First-principles data

LuCr₂Ga [Fm3̄m] / HSE06 / computed direct band gap: 1.71 eV
MgBeCl₄ [Cmcm] / time-dependent LDA / main EELS peak energy (TDDFT): 20.8 eV
CaCN₂ [R3̄m] / r2SCAN+rVV10 / wavenumber of the softest optical phonon: 253 cm-1 / highest phonon frequency at Γ with the non-analytical term correction: 2224 cm-1 / total hyperbolic bandwidth: 212 cm-1
W₃MoSe₄S₄ [P6̄m2] / r2SCAN+D4 (remark: or more) / heaviest principal electron mass: 50 m₀
RbAuCd₄As₂ [R3̄m] / phonons alone in PBEsol, at 300 K / electron mean free path at 300 K: 30.9 nm
Na2PdAs2 [Cmcm], temperature: 600 / PET-OMat, anharmonic (SCPH), on a structure that the potential relaxed and DFT didn't / lowest static phonon frequency in the supercell at 600 K (SCPH, machine-learned potential): 18 cm-1 / lowest cell-doubling ω_static (SCPH, 600 K, MLIP): 18 cm-1 / static frequency of the lowest Γ-point optical phonon at 600 K from SCPH with a machine-learned potential: 38 cm-1 / anharmonicity metric σ_A (MLFF-based SCPH, T = 600 K): 0.44 / equilibrium volume at 600 K (SCPH, MLIP): 24.79 Å^3/atom / vibrational free energy at 600 K from SCPH with a machine-learned potential: -209.6 meV/atom
ZrV2O6F2 [C2/m] / r2SCAN+D4 / enthalpy of formation: -3.01 eV/atom
L12 PdPt₃ / anisotropic Eliashberg theory in PBEsol / superconducting transition temperature from anisotropic Eliashberg theory: 0.6 K
CrO(OH) [Pmn21] / r2SCAN+rVV10 / enthalpy of formation: -1.98 eV/atom [measured: Cr2O3(H2O) (phase not stated): formation enthalpy -358 kcal/mol, or -1.94 eV/atom (298 K)]
Ba3Mg4Ge4 [I4/mmm] / r²SCAN / atomic volume: 26.9 Å^3/atom
SrCaNb₂O₆ [Pmn2₁] / r²SCAN / transparency bandwidth above the lowest plasmon energy: 2.70 eV / hyperbolic window width ΔE: 0.00 eV / chroma: 65 / CIELAB lightness: 47 / colour coordinate a*: 51 / color coordinate b*: 40
K₂ThO₃ [C2/m], temperature: 300 / Boltzmann equation in PET-MAD, on a structure that the potential relaxed and DFT didn't / direction-averaged lattice thermal conductivity at 300 K from the phonon BTE with a machine-learning interatomic potential: 1.25 W m-1 K-1 / lattice thermal conductivity along the most conductive direction at 300 K from the Boltzmann transport equation with a machine-learned potential: 1.60 W m-1 K-1 / phonon thermal conductivity κ_ph in the direction where it is lowest, from the Boltzmann equation with an ML potential at 300 K: 0.97 W m-1 K-1 / max/min LTC anisotropy at 300 K (MLIP-BTE): 1.65 / Tr(κ_L)/3 of the isotope-pure crystal at 300 K from the phonon Boltzmann equation with an ML interatomic potential: 1.25 W m-1 K-1 / MLIP-predicted mean relative line width of the phonon modes at 300 K from the Peierls-Boltzmann equation: 6.4 %
PdBi₄I₂ [I4/mcm] / r2SCAN+rVV10 / signed spin polarisation of the current (majority +, minority −): 0.0 % / Fermi velocity (RMS average): 5.34 10⁵ m/s / lowest intraband plasma frequency over all polarization directions: 1.87 eV / resistivity–MFP product: 36.2 10⁻¹⁶ Ω m² / minimum ρλ over the transport axes: 19.1 10⁻¹⁶ Ω m² / worst-axis ρλ product: 65.4 10⁻¹⁶ Ω m²
ZnGeO3 [R-3c] / HSE06 / atomic volume: 9.4 Å^3/atom
Ba₂CaLaSb₃ [P3c1] / r2SCAN+rVV10 / atomic volume: 36.4 Å^3/atom
K₃NaCl₄ [Pm3̄m] / r²SCAN / atomic volume: 29.3 Å^3/atom